Computed values

A (100) slab of zirconium cobalt phosphide (ZrCo2P2) [No. 139] (3.7 Å slab) was studied in PBEsol+DMFT, where its largest lasting moment of a d shell in the paramagnet equals 0.192 μB, its largest instantaneous moment of a d shell equals 1.414 μB and its mass enhancement of the quasiparticles equals 1.286.
A (110)-cut slab of intermetallic Ti4RhAg (~8 Å thick, outermost Rh replaced by Cu) was studied in DFT (r2SCAN) (remark: doubtful), where its work function equals 3.95 eV.
Within DFT (r2SCAN), Si(P) (site 1 of 2) in Al3P2Sb [No. 115] (substituted fraction x = 1/16) is found to have a lattice constant a of 4.028 Å, a lattice constant c of 17.26 Å, a mean distance from the doped site to its 4 nearest neighbours of 2.412 Å and a change in volume per atom of 0.450 %.
Pt3Ni [R-3m] was studied in HSE03, where its net moment equals 0.49 μB per atom.
an intermetallic ScMo5(100) slab [No. 65] (11.1 Å slab) was studied in optPBE-vdW, where its density of states within about 0.2 eV of the Fermi level equals 0.855 states/eV per atom.
Within r2SCAN+rVV10, the (110) surface of ScZrRuCo [F-43m] (4.5 Å film) is found to have a calculated band gap of 0.00 eV.
Ge(Ga)[0] in calcium gallium germanide (Ca5GaGe2) [No. 140] (32-atom cell, chemical potentials of the pure elements) was studied in SCAN (remark: doubtful: it includes the strain energy of another functional's geometry), where its defect formation energy equals -0.80 eV.
Within DFT-PBEsol, Zr2TeSe [No. 26] is found to have a mean distance from Se to its 6 nearest neighbours of 2.848 Å.
Within hybrid DFT (HSE06), intermetallic HfZrMoIr [No. 216] is found to have a density of states within about 0.4 eV of the Fermi level of 0.669 states/eV per atom.
Within DFT (r2SCAN), Rh substituting for Co (site 1 of 2) in MgCo3O6 [C2/m] (1 in 9) is found to have a density of states within about 0.4 eV of the Fermi level of 0.492 states/eV per atom, a spin polarisation near the Fermi level of -55.87 %, a net spin moment of the cell of 3 μB and a largest spin moment on one atom of 0.430 μB.
Within r2SCAN+D3(BJ)-ATM, V(Au)[0] (next to 3 Au, 3 In and 6 Pd) in intermetallic Pd4Au3In2 [No. 12] (36-atom supercell) is found to have a density of states within about 0.4 eV of the Fermi level of 0.345 states/eV per atom.
Sn5SiGe4 [No. 8] was studied in mBEEF (remark: doubtful: it includes the strain energy of another functional's geometry), where its energy of mixing from SnGe and SnSi in the Cm structure equals 4.658 meV/atom.
Within MS2, a neutral W vacancy in W3Ag [Pm-3m] (32-atom cell, W-rich) (remark: doubtful: it includes the strain energy of another functional's geometry) is found to have a defect formation energy of 2.72 eV.
Mn substituting for Ti in cubic SrTiO3 [Pm-3m] (1 in 8) was studied in DFT (r2SCAN), where its net spin moment of the cell equals 3.001 μB and its largest spin moment on one atom equals 2.749 μB.
an intermetallic NiCu4Al5(110) slab [No. 123] (8.3 Å slab) was studied in DFT (LDA), where its work function equals 4.78 eV.
Ti4Mn2Rh4Au2AlGa3 [No. 42] was studied in DFT (r2SCAN), where its volume equals 14.2 Å³ per atom.